crystal & space group & system & functional & remark & D(E) averaged from about 0.2 eV below to about 0.2 eV above E_F [states/eV per atom] \\
\hline
MgRh4Se8 & F-43m & (001) surface, 10.4 Å film & DFT-PBEsol & - & 0.582 \\
ordered Ba0.5Sr0.25Ca0.25(11-20) surface & R3m & 4.2 Å thick & DFT-r2SCAN & doubtful: the cells may differ in a second way, such as a distortion that only some of them made, so their differences needn't come from the stated change & 2.053 \\
CuNi2Ru2(110) surface & I4/mmm & 5.5 Å thick & BEEF-vdW & - & 1.153 \\
Ca2Cu9Sc(100) surface & C2/m & 12.2 Å thick & DFT-HSE06 & - & 0.370 \\